Within r²SCAN+rVV10//rev-vdW-DF2, the reaction Al(CH3CH(CH2)CH3)2* → Al(CH3CH(CH2)CH3)* + CH3CH(CH2)CH3* on Al-terminated Al3Ta(110) (remark: the same calculation in rev-vdW-DF2 missed its lab check; only an estimate, as no saddle converged; the top lies below the separated reactants or products) is found to have an Ea from the adsorbed reactant of 0.22 eV.
the reaction Ir(MeCp)* → Ir(cyclo[C(CH2)CHCHCHCH])* + H* on Ir(211) was studied in rev-vdW-DF2 (remark: this method missed its lab check), where its Ea from the adsorbed reactant equals 0.59 eV.
Within rev-vdW-DF2, the reaction NHNH* → 2 NH* on Mo/N-terminated β-Mo2N(001) (remark: this method missed its lab check) is found to have an Ea from the adsorbed reactant of 1.15 eV and an apparent activation energy relative to the gas-phase reactant of -2.46 eV.
Within RPBE//rev-vdW-DF2, the reaction EtCpH* → (EtCp)* + H* on Ru(0001) (EtCpH: 1-ethylcyclopentadiene) is found to have an Ea from the adsorbed reactant of 0.17 eV and an apparent activation energy relative to the gas-phase reactant of -0.36 eV.